{"compound": "TiSnSe3Te", "system": "two-dimensional (2D) nanosheet", "method": "GGA-PBEsol", "E_f [eV per atom]": -0.6}
{"compound": "Mn3B", "space_group": "Cmcm", "method": "GGA-PBEsol", "remark": "doubtful: it includes the strain energy of another functional's geometry", "E_f [eV per atom]": -0.4}
{"compound": "Na2Hf3Cl8", "space_group": "R-3m", "method": "GGA-PBEsol", "E_f [eV per atom]": -1.7}
{"compound": "Ga2SeTe2", "space_group": "R-3m", "method": "rev-vdW-DF2", "E_f [eV per atom]": -0.2}
{"compound": "AuTlCl4", "space_group": "C2/m", "method": "PET-MAD-S 1.6 (machine-learned potential)", "remark": "doubtful: it includes the strain energy of another functional's geometry", "E_f [eV per atom]": -0.5}
{"compound": "Al2NiTi", "space_group": "Pmn21", "method": "MS2", "remark": "doubtful: it includes the strain energy of another functional's geometry", "E_f [eV per atom]": -0.4}
{"compound": "HgZnSTe", "space_group": "R3m", "method": "SCAN", "remark": "doubtful: it includes the strain energy of another functional's geometry", "E_f [eV per atom]": -0.4}
{"compound": "Ti2CaS4", "space_group": "C2/m", "method": "GGA-PBEsol", "E_f [eV per atom]": -1.7}
{"compound": "Al2Ni6Eu3", "space_group": "Im-3m", "method": "PBE+U", "E_f [eV per atom]": -0.3}
{"compound": "TaScBa2O6", "space_group": "P4/mmm", "method": "TPSS", "E_f [eV per atom]": -3.2}
{"compound": "AlIn2Sc2N5", "space_group": "R3m", "method": "PET-OMAD-S+D3(BJ) (machine-learned potential)", "E_f [eV per atom]": -1.1}
{"compound": "ZrSiC2", "space_group": "P63mc", "method": "GGA-PBE", "E_f [eV per atom]": 0.0}
{"compound": "InScYN3", "space_group": "P3m1", "method": "r2SCAN meta-GGA", "E_f [eV per atom]": -1.4}
{"compound": "PtSnS3Se", "system": "two-dimensional (2D) nanosheet", "method": "GGA-PBE", "E_f [eV per atom]": -0.4}
{"compound": "AlMn2Sb", "space_group": "P21", "method": "GGA-PBEsol", "remark": "doubtful: it includes the strain energy of another functional's geometry", "E_f [eV per atom]": 0.0}
{"compound": "cubic HfO2", "space_group": "Fm-3m", "measured": "HfO2 (monoclinic, P21/c): formation enthalpy -1117.6 kJ/mol (298 K, combustion calorimetry)", "method": "GGA-PBE", "E_f [eV per atom]": -3.4}